Calculated properties

[GGA-PBEsol] cubic MgPtPdAl (F4̄3m) (remark: without LO-TO splitting): highest-frequency Γ mode without LO–TO splitting = 317 cm-1
[GGA-PBEsol] rhombohedral Sc₂ZnGeO₆ (R3), +1.8% [112̄0]/[11̄00] shear strain: static εr = 19.4
[mBEEF] rhombohedral Sn₃CdSSe₃ (R3m): atomic volume = 27.1 A^3/atom
[PET-OMat-S (machine-learned potential)] tetragonal Pd₄Se (P4̄2₁c), -3% biaxial (001) strain at constant perpendicular cell length (remark: without LO-TO splitting): highest-frequency Γ mode without LO–TO splitting = 248 cm-1
[PET-OMat-S (machine-learned potential)] tetragonal Ca₂ZnPtN (P4/mmm): lowest zone-center optical phonon frequency (negative if imaginary) = 13.95 cm-1
[r2SCAN meta-GGA] orthorhombic RbCsNa₂SeS (Imm2): atomic volume = 30.8 A^3/atom
[r2SCAN meta-GGA] GdRbS2 (R-3m): magnetic moment = 1.75 μB per atom
[r2SCAN meta-GGA] orthorhombic Co₂C (dicobalt carbide) (Pnnm), -1.5% isotropic strain within the (001) plane: computed E_gap = 0.00 eV
[r2SCAN meta-GGA] tetragonal Mg₂Zr₂Au₂AgZn (P4̄m2): electronic density of states near the Fermi level (within about 0.2 eV) = 0.270 states/eV per atom
[r²SCAN+D3(BJ)] monoclinic La₄C₄SO₃ (Cm): relative permittivity εr (electronic contribution, averaged over directions) = 4.589, long-wavelength refractive index n∞ averaged over polarisation directions = 2.142
[GGA-PBEsol] Pb2Sn2Se2STe (Pmmm): ΔHf = -0.44 eV per atom
[r2SCAN meta-GGA] TlPbGaCl6 (P3): mass density = 4.777 g/cc, mean distance to the closest neighbouring atom = 2.512 angstrom, a-axis lattice constant = 6.850 angstrom, c = 5.937 angstrom, mean first-shell distance at the Cl site = 2.383 angstrom